Simulation summary

[rev-vdW-DF2] SiH3SiH2* on CH2CHCH2-precovered Ni-terminated δ-Ni2Si(100) (cell axes ordered b < a < c, 2.9 CH2CHCH2 per nm²), slab area 1.05 × 10⁻¹⁴ cm² per cell (remark: the layer rearranges into a higher form than its reference, and a lower one may exist; an adsorbate has partly split): shortest Si-Ni distance (adsorbate Si, surface Ni) = 2.21 Å, shortest bond between an Si atom of the adsorbate and an Si atom of the surface = 2.90 Å, shortest H-Ni distance (adsorbate H, surface Ni) = 1.59 Å, maximum Si-H bond length within the adsorbate = 1.72 Å, d_Si–Si of the adsorbed species = 2.83 Å